Calculated properties

DFT (r2SCAN) gives C on O's site next to Mo on In's site in bixbyite In2O3 (Ia-3) (remark: a level of C_O–Mo_In may be missing) a minimum energy found with respect to the nearest pair for charge +1 and defect–defect distance 4.78 Å of 2.13 eV and a minimum energy found with respect to the nearest pair for charge +1 and defect–defect distance 4.98 Å of 2.59 eV.

DFT (r2SCAN) predicts that the scandium-fluorine pair (Sc_Zr–F_O) in monoclinic zirconia (P2₁/c, #14) has a minimum energy found with respect to the nearest pair for charge 0 and defect–defect distance 4.91 Å of 0.29 eV and a minimum energy found with respect to the nearest pair for charge 0 and defect–defect distance 5.02 Å of 0.31 eV.